At the r2SCAN level, a pair of substitutional copper (replacing ruthenium) and interstitial oxygen atoms in Ru in P6<sub>3</sub>/mmc, no. 194 (96-atom host supercell, defects separated by 1.80 Å, no host atom adjacent to both, 3 ruthenium atoms next to the oxygen) shows a minimum O-Ru distance of 1.92 Å.